Calculated properties

Calculations on WTiO4 [Cmmm] (+1.5% biaxial strain in the (001) plane) with revPBE yield a theoretical electronic band gap of 0.00 eV.
Calculations on W2TeMoO12 [Pmmm] (at 1.5 GPa) with GGA-PBEsol yield a theoretical electronic band gap of 0.18 eV.
With r²SCAN, we obtain for L21 CrCo2Al a theoretical electronic band gap of 0.00 eV. Experiment gives CrCo2Al (Fm-3m) a band gap of 0 eV (L2_1, metallic, no gap).
With GGA-PBEsol, we obtain for orthorhombic K1 La1 O6 Sn2 [Amm2, No. 38] (+1% biaxial strain in the (010) plane) a theoretical electronic band gap of 0.71 eV.
Calculations on a sheet of ZnO with GGA-PBEsol yield a theoretical electronic band gap of 0.70 eV.
With r2SCAN+rVV10, we obtain for wurtzite HgTe [P63mc] (started as Cmc21) a theoretical electronic band gap of 0.00 eV. When HgTe (phase not stated) is measured, the band gap is 0.0 eV (zero-gap material).
With LAK, we obtain for cubic SnHfO3 a theoretical electronic band gap of 2.35 eV.
With rVV10, we obtain for monoclinic Ge4 Se1 Sn1 Te4 [Cm, No. 8] (-2% biaxial strain in the (100) plane) a theoretical electronic band gap of 0.44 eV.